crystal	case	method	remark	shift of the electron barrier (positive if the effective work function rises) [eV]
Si on Mo's site in a stack of amorphous Al2O3 between Mo(110) electrodes	in the electrode's outer plane at interface 1, at a site bonded to 3 Al + 10 Mo, 8.9×10¹³ per cm²	LAK	one site in one model; includes a wider rearrangement of the stack; only its sign was checked against measurements	-0.45